Task: estimate the HISS result for Ba2LuAuO6 [Fm-3m].
Answer: computed energy band gap 3.90 eV

Task: estimate the LDA result for tetragonal Ru₃Nb₂Mg [P4/mmm].
Answer: computed energy band gap 0.00 eV

Q: What does HSEsol give for rhombohedral ordered SnSe₀.₅Te₀.₅ [R3̄m]?
A: The computed energy band gap is 0.00 eV.

Q: What does CAM-B3LYP give for diamond (carbon) (-2.4% biaxial strain in the (110) plane)?
A: The computed energy band gap is 8.37 eV.
When unstrained C (diamond, Fd-3m) is measured, the band gap is 5.6 eV (0 K).

Task: estimate the HSE06 result for SnReS2Se2 [P-6m2].
Answer: computed energy band gap 0.00 eV

Task: estimate the HISS result for hexagonal ScCsS₂ [P6₃/mmc].
Answer: computed energy band gap 3.13 eV

Q: What does r2SCAN give for tetragonal PdRhHf₄ [P4/mmm]?
A: The computed energy band gap is 0.00 eV.

Q: What does PBEsol give for MgInZr8Ag2 [I4/mmm] (remark: doubtful: it relaxed to a cell whose proportions differ from the given one's by over 8%)?
A: The computed energy band gap is 0.00 eV.

Q: What does HSE06 give for cubic Lu₂BaO₄ [Fd3̄m]?
A: The computed energy band gap is 4.44 eV.

Task: estimate the HISS result for Cd2GeSiAs4 [I-42m] (remark: doubtful).
Answer: computed energy band gap 0.21 eV

Task: estimate the r2SCANh result for Ba2Nb2O7 [C2/m].
Answer: computed energy band gap 5.58 eV

Q: What does PBEsol give for trigonal Pb₇Ge₄Si [P3m1]?
A: The computed energy band gap is 0.00 eV.

Task: estimate the TM result for rhombohedral platinum disulphide [R3̄m] (-3.6% biaxial strain in the (0001) plane).
Answer: computed energy band gap 0.88 eV
As measured, unstrained PtS2 (P-3m1) has a band gap of 0.95 eV (layer-type structure).

Task: estimate the WC result for cubic Rh₂Mg [Fd3̄m].
Answer: computed energy band gap 0.00 eV

Q: What does HSE06 give for hexagonal PdNbGe [P6₃mc]?
A: The computed energy band gap is 0.00 eV.

Task: estimate the HSE06 result for Mg2Cd2ZnS5 [Cm].
Answer: computed energy band gap 3.06 eV